DFT results

YAl₂ in Fd-3m, point defect Yᵢ
functional: PBEsol
remark: the same calculation in r2SCAN missed its lab check on diffusion in compounds; its lowest form is Y on Al's site plus Al interstitial; a lower path may exist
migration barrier Em (reference: lowest metastable intermediate on the minimum-energy path): 0.18 eV

titanium monosilicide in Pnma, Si–vacancy pair on the Ti sublattice
functional: PBEsol
remark: the same calculation in r2SCAN missed its lab check on diffusion in compounds; a lower path may exist
migration energy along a, referenced to the lowest-energy metastable state on the migration path: 3.46 eV

TiSi2 in Cmcm, interstitial Ti
functional: RPBE
remark: the same calculation in r2SCAN missed its lab check on diffusion in compounds; a lower path may exist
migration energy along b, referenced to the lowest-energy metastable state on the migration path: 0.67 eV